When a Zn atom (neighbours O at 1.92, 1.95, 1.97 and 2.13 Å; nearest metal Zn at 2.69 Å; 2.83 Å from the defect) at interstitial H (charge +1; as a hydroxyl; nearest metals In at 2.7 Å, In at 2.8 Å, Zn at 2.8 Å, In at 2.9 Å and In at 3.1 Å) in amorphous indium zinc oxide with an atomic In:Zn ratio of 2:1 is calculated with HSE06 on r²SCAN geometries (remark: such values missed their lab check; a learned potential made the glass), the QCC C_Q for Zn-67 is 35.3 MHz and the EFG asymmetry parameter η is 0.51.